At the r²SCAN level, the (10-11) surface plane of 6H-BaFeO3 shows a surface energy of 0.9 J/m². At the r²SCAN level, the (102) surface plane of TiFeSi in P-62m shows a surface energy of 2.2 J/m². At the r²SCAN level, the (11-1) surface plane of FeSiB in C2/m shows a surface energy of 1.8 J/m². At the r2SCAN+rVV10 level, the (01-12) surface plane of Li3Sc5Se8 in R-3m shows a surface energy of 0.6 J/m². According to r2SCAN+rVV10, the (023) surface of Ba2CdAs2 in Cmc21 (remark: may be polar) has a surface energy of 0.7 J/m². According to r²SCAN, the (111) surface plane of CaLa3H8 in Pm-3m has a surface energy of 0.6 J/m². At the r²SCAN level, the (100) surface of β-B2O3 in Cmc21 shows a surface energy of 0.8 J/m². In the lab, B2O3 (phase not stated) shows a mean surface energy of 0.096 J/m² (solid). According to r²SCAN, the (111) surface plane of Mn2FeSi in F-43m has a surface energy of 2.3 J/m².